Computed values

| formula | space group | case | theory | remark | smallest-magnitude principal Os-189 HFCC [MHz] | principal ¹⁸⁹Os hyperfine coupling constant (second largest in magnitude) [MHz] | largest-magnitude principal value of A(¹⁸⁹Os) [MHz] |
|---|---|---|---|---|---|---|---|
| alpha-quartz SiO2 | P3221 | Os on Si's site, charge +2, spin 1, about C2 symmetry, nucleus: Os with 4 O at 1.77 to 1.78 Å, part of the defect and with the most spin | HSE06 | transition-metal guests' couplings missed their lab check; the ground state is unsure; much of the isotropic part may be the PAW potential's error; the PAW potential made test molecules' isotropic parts too large; the orbital term is left out, and may be large; the isotropic part lacks core polarization; in a test radical the isotropic part was over 25% off the all-electron value | -298 | -313 | -338 |